Computed values

When a sheet of TiSnS2Se2 [Cm] (1 layer) is calculated with LDA (remark: doubtful), the work function is 6.07 eV.